Calculated properties

CuIn2PS2 (I-4m2, no. 119), H interstitial defect (H_i); a hydrogen-like model (on r²SCAN's band mass) (remark: a hydrogen-like estimate); EC − ED 0.01 eV; energy separation between the deepest defect level and the nearest band edge 0.01 eV
molybdenum monoboride (Pnma, no. 62); DFT-r2SCAN; rigidity modulus 151 GPa; elastic modulus 392 GPa; vs expt.: MoB (α, I41/amd): Young's modulus = 345 GPa (298 K)
ZnBe4PoTe4 (R3m); DFT-r2SCAN; D_calc 5.60 g/cm3; formation energy ΔEcp relative to the most competing phases 36 meV per atom; cohesive energy Ec 3.19 eV atom⁻¹
silver niobate (R3c, no. 161), neutral O monovacancy (VO); DFT-r2SCAN; vacancy-induced change in total magnetic moment 0.00 μB